Computed values

At the r²SCAN level, interstitial Ne in YSi3 in I4/mmm (remark: with the framework broken) shows a Ne–host binding energy for a single guest atom of -3.11 eV. According to r²SCAN, Ne(i) in Ta4GaC2 in Cmcm, orthorhombic has a Ne–host binding energy for a single guest atom of -6.69 eV, a relaxation volume Ω_rel of an interstitial neon atom of 14.1 Å³ and a change in total magnetic moment of the cell on adding one Ne atom of 0.00 μ_B. According to r²SCAN, Ne(i) in Sc3HfN4 in Cmmm, orthorhombic has a Ne–host binding energy for a single guest atom of -6.43 eV, a relaxation volume Ω_rel of an interstitial neon atom of 13.3 Å³ and a change in total magnetic moment of the cell on adding one Ne atom of 0.00 μ_B.